Computed values

[TPSS] CdHgTe2 (Pmn21), (100) slab, 6.9-Å-thick slab: electron affinity = 3.7 eV
[vdW-DF-C09] In4AlSb5 (Cm), (010) surface, 6.9 Å film: electron affinity = 4.4 eV
[rVV10] InSb (indium(III) antimonide), thin (10-10)-oriented layer, about 12 Å thick, with arsenic in place of the outermost antimony: electron affinity = 4.4 eV
[HSE06@PBE] GaAlO3 (R-3), (0001) slab, 13.4-Å-thick slab: electron affinity = 2.6 eV
[DFT-r2SCAN] In4AlAs2Sb3 (R3m), (11-20) slab, 6.8-Å-thick slab: electron affinity = 4.5 eV
[r²SCAN+rVV10] ZrSiO4 (zirconium orthosilicate) (I41/amd), (110) slab, 9.4-Å-thick slab: electron affinity = 3.4 eV
[HSE06@PBE] rock-salt PbSe (Fm-3m), (001) surface, 12.2 Å film: electron affinity = 3.4 eV; vs measured: PbSe (Fm-3m): electron affinity 4.2 eV
[DFT-PBE] CdZnTe2 (P3m1), (11-20) surface, 9.0 Å film: electron affinity = 3.7 eV
[HSE06@PBE] thortveitite-type In2Ge2O7 (C2/m), (110) surface, 16.0 Å film: electron affinity = 5.6 eV
[DFT-PBEsol] MgCdZnO3 (Cm), (010) slab, 6.6-Å-thick slab: electron affinity = 4.3 eV
[HSE06@PBE] AgInS2 (Pna21), (100) surface, 10.5 Å film: electron affinity = 4.6 eV
[DFT (LDA)] Ge2Si (Imma), (100) slab, hydrogen-terminated film, 7.9 Å thick: electron affinity = 3.0 eV